GGA-PBEsol predicts that tetragonal CoRh7 in No. 139 has a lattice constant a of 5.310 Å, a lattice constant c of 7.484 Å, a density of 12.26 g/cm³ and a mean distance to the nearest neighbour of 2.651 Å.
rev-vdW-DF2 predicts that monoclinic H2ILi in No. 11 has a lattice constant a of 4.123 Å, a lattice constant b of 4.137 Å, a lattice constant c of 9.454 Å, a density of 2.798 g/cm³, a mean distance to the nearest neighbour of 1.797 Å and a β of the conventional cell of 90.19 °.